First-principles data

alpha-quartz silicon(IV) oxide (space group P3221), complex formed by O-site N and interstitial Li, charge +1, spin 1/2, about C1 symmetry, nucleus: O with 2 Si at 1.61 to 1.62 Å, 2.65 Å from the atom with the most spin by HSE06 → ¹⁷O principal hyperfine coupling constant (smallest in magnitude) -5.92 MHz, principal component of A(¹⁷O) with the second-largest magnitude -6.21 MHz, oxygen-17 hyperfine interaction tensor eigenvalue farthest from zero -19.2 MHz, core contribution to the ¹⁷O Fermi contact term 3.17 MHz
amorphous InGaO_x (In/Ga = 1/2), O atom (neighbours Ga at 1.84 Å (which has 4 O), Ga at 1.90 Å (5 O), Ga at 1.98 Å (5 O); 2.42 Å from the defect) at an O vacancy with two H 3.5 and 4.1 Å away (charge 0; as two H on metals; the missing O was bonded to 1 In and 2 Ga; the metals nearest to the vacant site are Ga at 2.0 Å, In at 2.0 Å, Ga at 2.3 Å, In at 3.0 Å and In at 3.5 Å) by r2SCAN (remark: such values missed their lab check; a learned potential made the glass) → ¹⁷O quadrupolar coupling constant C_Q 5.05 MHz, electric field gradient asymmetry parameter 0.47
H-doped anatase TiO2 (I41/amd) with 3.12% of the O sites substituted (1.8×10²¹ cm⁻³), neutral dopants in a periodic supercell, undoped r2SCAN lattice parameters, without SOC by TASK on r2SCAN geometries (remark: not checked against measurements) → εF − εc for rigid undoped-host bands at matched electron concentration 0.431 eV, electronic density of states at EF from the undoped band structure, rigidly filled with the same number of conduction electrons 8.7e+21 per eV per cm³
amorphous In-Ga oxide (In:Ga = 1:1), Ga atom (bonded to 4 O; 3.72 Å from the defect) at an O vacancy holding one H (charge +1; as H on metal; the missing O was bonded to 1 In and 2 Ga; nearest metals Ga at 1.9 Å, Ga at 1.9 Å, In at 2.4 Å, In at 3.4 Å and Ga at 3.5 Å) by r2SCAN (remark: not checked against measurements; a learned potential made the glass; without the cell's charged background, about 0.2 eV higher per unit of positive charge; with the core hole its sign may differ) → initial-state ΔBE(Ga 1s) vs. the Ga mean in the defect-free film -0.06 eV, initial-state Ga 1s core-level shift (CLS) from the same atom's binding energy in the pristine structure 0.04 eV
wurtzite GaN with Sr on 25% of the cation sites and Si on 25% of the cation sites, stress-free, one quasi-random Ga24Sr12Si12N48 cell by HSE06 (remark: not checked against measurements; functionals disagree widely) → thickness coupling coefficient kt² 0.0 %
fluorinated ZnO(10-10) in the wurtzite structure, 11.9×10¹⁴ F/cm², ligand transfer F* + HfCl4 → Cl* + HfFCl3, which hands Cl to a top Zn atom (originally bonded to 4 F and 1 O), 1.34 nm² surface cell by RPBE//r2SCAN+rVV10 (remark: r2SCAN+rVV10 missed its lab check on barriers; a higher saddle may lie on the way; a more strongly bound state lies off this path; the saddle may be that of another motion; the surface is metastable, as it has a lower form) → overall activation energy with desorption included, taken as the largest climb from any state to a later one 0.58 eV
second transition state in the aqueous cleavage of the Si-Si bond of SiH(SiH3)F-SiH3 (a cluster model of silicon) by water (helped by H3PO4), 3 further explicit waters, etchant at 1 mol/L, associative path; at this point: Si-Si breaks by B3LYP-D4/C-PCM → Si-Si bond distance (bond to the leaving group) 3.385 Å, magnitude of the imaginary vibrational frequency 100 cm⁻¹
zinc-blende GaP (space group F-43m), Cu on Ga's site, charge 0, spin 1, about C3v symmetry, nucleus: Ga with 4 P at 2.34 to 2.37 Å, 3.9 Å from the atom with the most spin, mean of 3 alike by DD-PBE0 on HSE06 geometries (remark: sensitive to the k-mesh; rough, as it's sensitive to the k-mesh; the isotropic part lacks core polarization) → isotropic hf interaction constant a of ⁶⁹Ga -15.9 MHz, dipolar hyperfine coupling T(⁶⁹Ga) (A∥ = A_iso + 2T) -0.42 MHz